{"compound": "ordered Si0.5Ge0.1Sn0.4", "space_group": "I-4m2", "method": "r²SCAN", "hole mass (harmonic mean over directions) [m_e]": 0.117}
{"compound": "Sr2Rh3Al", "space_group": "R-3m", "system": "in the unit cell of Ca2Rh3Al", "method": "HSE06", "computed band gap [eV]": 0.00}